DFT results

Q: What does HSE06 give for As replacing O (site 3 of 5) in K<sub>2</sub>MgH<sub>4</sub>Cr<sub>2</sub>O<sub>10</sub> (space group P-1) (1-in-20 replacement)?
A: The calculated gap between filled and empty levels is 1.429 eV, the net spin moment of the cell is 1 μB and the largest spin moment on one atom is 0.241 μB.

Task: estimate the PBEsol result for chalcopyrite CdGeAs2 (space group I-42d).
Answer: calculated gap between filled and empty levels 0.018 eV

Q: What does PBEsol give for Sb replacing Se (site 2 of 4) in AgBSe<sub>2</sub> (space group P1) (1-in-16 replacement)?
A: The calculated gap between filled and empty levels is 0.154 eV.

Task: estimate the r2SCAN result for S replacing O in K<sub>5</sub>PtAuO<sub>2</sub> (space group P4/mmm) (25% S substitution).
Answer: calculated gap between filled and empty levels 0.323 eV

Task: estimate the HSE06+D3(BJ) result for a neutral Sn-on-Hf antisite defect (site 1 of 4) in Hf<sub>4</sub>SnSe<sub>9</sub>Te (space group Cm) (30-site supercell).
Answer: calculated gap between filled and empty levels 0.077 eV

Task: estimate the GFN1-xTB (tight binding) result for Al substituting for Ge (site 6 of 9) in Ge9Si7 (space group R3m) (1 in 27).
Answer: calculated gap between filled and empty levels 0.000 eV

Task: estimate the N12 result for Pb replacing Y in Y<sub>2</sub>Sc<sub>5</sub>N<sub>7</sub> (space group Immm) (1-in-4 replacement) (remark: doubtful: a missing or small moment may come from starting with too little spin, or none).
Answer: calculated gap between filled and empty levels 0.000 eV

Task: estimate the HSE06 result for Zr replacing Hf in HfPtSi (space group Pnma) (1-in-8 replacement).
Answer: calculated gap between filled and empty levels 0.000 eV

Q: What does DD-PBE0 give for Li replacing Ta in M-yttrium tantalate (1-in-8 replacement)?
A: The calculated gap between filled and empty levels is 3.055 eV, the net spin moment of the cell is 4 μB and the largest spin moment on one atom is 0.721 μB.

Q: What does LDA give for the neutral In vacancy (next to 1 P and 3 Sb) in InGaPSb (space group Cm) (36-site supercell)?
A: The calculated gap between filled and empty levels is 0.000 eV.

Q: What does HSE06 give for Co substituting for Ni (site 3 of 3) in Ba6Ni5O15 (space group R32) (1 in 5)?
A: The calculated gap between filled and empty levels is 1.625 eV, the net spin moment of the cell is 3 μB and the largest spin moment on one atom is 1.906 μB.

Task: estimate the LDA result for Mg replacing In (site 1 of 4) in In<sub>2</sub>Ga<sub>2</sub>PAs<sub>3</sub> (space group P1) (1-in-8 replacement).
Answer: calculated gap between filled and empty levels 0.000 eV

Task: estimate the DD-RSH-CAM result for N substituting for S in MgCu2SiS2Se2 (space group C2) (1 in 8).
Answer: calculated gap between filled and empty levels 1.997 eV, net spin moment of the cell 1 μB and largest spin moment on one atom 0.821 μB

Q: What does HSE06 give for a neutral native Li interstitial in LiLa<sub>2</sub>FeO<sub>6</sub> (space group R-3) (40-site supercell) (remark: not the ground state)?
A: The calculated gap between filled and empty levels is 1.900 eV, the net spin moment of the cell is 11 μB and the largest spin moment on one atom is 2.793 μB.

Task: estimate the TASK result for U<sub>3</sub>Pd<sub>3</sub>Sb<sub>4</sub> (space group I-43d).
Answer: calculated gap between filled and empty levels 0.000 eV

Task: estimate the LDA+U result for Fe substituting for Ti in 1T-TiS2 (space group P-3m1) (25% Fe) (remark: doubtful: the moment doesn't fit the electron count, so bands are partly filled on this k-mesh).
Answer: calculated gap between filled and empty levels 0.000 eV

Q: What does LDA give for BiInSb<sub>6</sub>Te<sub>12</sub> (space group P1)?
A: The calculated gap between filled and empty levels is 0.166 eV.

Q: What does HSE06 give for the neutral Ta vacancy in LiBa<sub>4</sub>Ta<sub>3</sub>O<sub>12</sub> (space group Im-3m) (40-site supercell)?
A: The calculated gap between filled and empty levels is 0.184 eV, the net spin moment of the cell is 5 μB and the largest spin moment on one atom is 0.827 μB.

Q: What does vdW-DF-cx give for Ge replacing P in SrAgP (space group P6<sub>3</sub>/mmc) (1-in-8 replacement)?
A: The calculated gap between filled and empty levels is 0.000 eV.

Task: estimate the SOGGA result for Hg2SSe (space group I-42d).
Answer: calculated gap between filled and empty levels 0.000 eV

Q: What does r2SCAN give for Ba<sub>3</sub>PtAs<sub>4</sub> (space group C2/m)?
A: The calculated gap between filled and empty levels is 0.000 eV.

Q: What does HSE06+D3(BJ) give for N replacing O (1-fold site) in AgCrO<sub>3</sub>F (space group C2/m) (16.7% N substitution)?
A: The calculated gap between filled and empty levels is 1.301 eV, the net spin moment of the cell is 1 μB and the largest spin moment on one atom is 0.513 μB.

Q: What does LDA give for a neutral P vacancy (site 3 of 3) in In5N2P3 (space group Cm) (30-atom cell)?
A: The calculated gap between filled and empty levels is 0.000 eV.

Task: estimate the DD-r²SCANH result for Se replacing Cd in cadmium indate (space group I4<sub>1</sub>/amd) (1-in-4 replacement).
Answer: calculated gap between filled and empty levels 1.797 eV

Q: What does TM give for In<sub>3</sub>PAsSb (space group Pmm2)?
A: The calculated gap between filled and empty levels is 0.015 eV.

Task: estimate the HSE06 result for Si replacing In in TlSe-type InGaTe<sub>2</sub> (space group I4/mcm) (1-in-8 replacement).
Answer: calculated gap between filled and empty levels 0.000 eV

Q: What does LDA give for Ge substituting for As in AlIn3As4 (space group P-43m) (1 in 16)?
A: The calculated gap between filled and empty levels is 0.000 eV.

Task: estimate the rev-vdW-DF2 result for a neutral Sn interstitial in HfSn3S6Se2 (space group P3m1) (36-atom cell).
Answer: calculated gap between filled and empty levels 0.000 eV

Task: estimate the PBEsol result for Na replacing Mo in wolframite-type magnesium molybdate (1-in-4 replacement).
Answer: calculated gap between filled and empty levels 0.433 eV

Q: What does HSE06 give for Si replacing As in In<sub>6</sub>N<sub>2</sub>P<sub>3</sub>As (space group Cm) (1-in-4 replacement)?
A: The calculated gap between filled and empty levels is 0.078 eV and the largest spin moment on one atom is 0.230 μB.

Q: What does PBEsol give for In replacing Hg (site 1 of 3) in CdHgTe<sub>2</sub> (space group Pm) (1-in-6 replacement)?
A: The calculated gap between filled and empty levels is 0.000 eV.

Task: estimate the r²SCANh result for a neutral S vacancy (site 1 of 5) in WMo2S5Te (space group P3m1) (36-atom cell).
Answer: calculated gap between filled and empty levels 0.000 eV